At the PBE0-D3(BJ)//ωB97X-D3(BJ) level, the gas-phase DEA process e⁻ + Fe(O₂CH) → Fe + O₂CH⁻ (remark: not checked against measurements; a ground state's spin is unsure) shows a thermochemical threshold at 0 K of 0.42 eV.